Calculated properties

rock-salt tin(II) telluride
functional: RPBE
enthalpy of formation: -0.3 eV atom⁻¹
expt.: formation enthalpy -14.5 kcal/mol (298 K)

HgCdSBr (#65)
functional: vdW-DF-cx
enthalpy of formation: -0.3 eV atom⁻¹